Computed values

HSE06 run on tetragonal Mn₂FeZn (No. 123) (remark: doubtful: it relaxed to a cell whose proportions differ from the given one's by over 8%; without LO-TO splitting) finished: ω_max(Γ) = 243 cm^-1
r²SCAN run on monoclinic Sr₂Ni₂Ru₂Si₃Ge (No. 5), (001) biaxial strain, ε = +0.75% (remark: without LO-TO splitting) finished: ω_max(Γ) = 414 cm^-1
r²SCAN run on MoSi2-type Ti₂Pd (No. 139), (110) biaxial strain, ε = +0.75% (remark: without LO-TO splitting) finished: ω_max(Γ) = 315 cm^-1
PBEsol run on monoclinic Mg₂ZnCdSe₄ (No. 8), (010) biaxial strain, ε = +2% (remark: without LO-TO splitting) finished: ω_max(Γ) = 284 cm^-1
r²SCAN run on hexagonal Na₃Ba₃AsSb₂ (No. 189) (remark: without LO-TO splitting) finished: ω_max(Γ) = 175 cm^-1
PET-OMat-S (machine-learned potential) run on NiTi martensite, sheared by +3.6% between the [100] and [010] axes (remark: without LO-TO splitting) finished: ω_max(Γ) = 245 cm^-1
r²SCAN run on orthorhombic Sn₂Ge₃Si₃ (No. 35) (remark: without LO-TO splitting) finished: ω_max(Γ) = 430 cm^-1
PET-MAD-S 1.6 (machine-learned potential) run on rhombohedral InGa₅Sb₆ (No. 146) (remark: without LO-TO splitting) finished: ω_max(Γ) = 216 cm^-1
r2SCAN+D3(BJ) run on monoclinic InTe (No. 12) (remark: without LO-TO splitting) finished: ω_max(Γ) = 206 cm^-1
HSE06+D3 run on rhombohedral TiSeHI (No. 160) (remark: without LO-TO splitting) finished: ω_max(Γ) = 946 cm^-1
PBEsol run on rock salt ScS (No. 225), +3.6% axial strain along [110] at fixed cross-section (remark: without LO-TO splitting) finished: ω_max(Γ) = 328 cm^-1
PBEsol run on KAg2 (Imma) (remark: without LO-TO splitting) finished: ω_max(Γ) = 143 cm^-1